First-principles data

crystal & symmetry & system & functional & remark & result \\
\hline
Cu & Fm$\bar{3}$m & cobalt as a solute on the (111) face, unreconstructed, with the A step (close-packed, with a square microfacet), on the vicinal (557) surface with terraces 12.4 Å wide, one Co per 7.6 Å of step, with Co attached to the step as an adatom & GGA-PBEsol & converged only to about 0.04 eV & work function minus that of the bare surface -0.06 eV \\
alpha-quartz SiO2 & P3221 & Zr on Si's site next to interstitial Li, in its lowest form at each charge & DD-r²SCAN & the supercell may bias an open shell's anisotropy; not checked against measurements & lowest principal value of the force dipole tensor at defect charge q = 0 (positive when it dilates the crystal) 2.7 eV; median of the three elastic dipole tensor eigenvalues for the defect with charge 0 (positive when the crystal tends to expand) 6.1 eV; maximum eigenvalue of the elastic dipole tensor P$_{ij}$ for q = 0 (positive = expansive) 19.5 eV \\
O vacancy in the vicinity of the a-SiO$_2$/a-La$_2$O$_3$ interface & - & 4.1 Å into the amorphous La2O3 from interface 1, at a site bonded to 4 La & r2SCAN meta-GGA & one site in one model; the glass itself may hold the carrier; a lower electronic state wasn't relaxed; not converged with the cell's size; the same calculation in HSE06 missed its lab check & +1/0 CTL referenced to the VBM of amorphous La$_2$O$_3$ 3.37 eV \\
intermediate 1 in the scission of the Ta-O bond of Ta$_2$O$_5$ (cluster model TaO(OH)$_2$-OTaO(OH)$_2$) by the HF$_2$⁻ anion in an aqueous medium & - & 6 further explicit waters, etchant at 1 mol/L, a path on which the metal first binds the new group; at this point: with the bond whole and a new group other than water on the metal & B3LYP-D4/C-PCM & - & r(Ta–O_leaving) 1.932 Å; internuclear separation R(Ta–F) of the new bond 2.028 Å; angle between the newly bound group and the leaving group at the reaction center 86 degrees \\
InP & F$\bar{4}$3m & ordered alloy formed by replacing 1 out of every 8 In atoms with Sn, neutral In7SnP8 cell of symmetry F-43m, in tension along [111], other stresses relaxed & r2SCAN meta-GGA & not checked against measurements; earlier instabilities weren't tested & ideal tensile strength (first maximum of the true stress) 11.3 GPa; engineering strain at the peak of the tensile stress–strain curve 17.5 %; Δσ$_{ideal}$/σ$_{ideal}$(pure host) -10.6 % \\
tantalum-doped α-Ga$_2$O$_3$ (R-3c), 6.25% Ga-site substitution, 2.6×10²¹ cm⁻³ & - & periodic array of neutral dopants, at the undoped r2SCAN lattice, no spin-orbit coupling & HSE06 on r²SCAN geometries & this method missed its lab check; dopant states pin the Fermi level, so the carrier count is an estimate & Fermi level position above the VBM 5.308 eV \\
clean AlN(11-20) & - & neutral Ca atom on Al's site, 1.07 nm² cell & r²SCAN+rVV10 & includes a rearrangement of the surface; its k-points omit Γ, so the gap may be too wide & calculated gap of the thin slab with its surface states (with Ca in the fifth atomic layer) 0.09 eV \\
cubic SrTiO$_3$ (Pm-3m) with Nb at 6.25% of the Ti positions and a dopant density of 1.0 × 10²¹ /cm³ & - & periodic array of neutral dopants, at the undoped r2SCAN lattice, no spin-orbit coupling & HSE06 on r²SCAN geometries & not checked against measurements; forms that distort the whole host were lower & Fermi level position above the conduction band edge of the undoped host in the rigid-band approximation (RBA) at the same electron count 0.167 eV; N(E$_F$) of the undoped host with rigid bands filled to the same electron concentration 1.1e+22 per eV per cm³ \\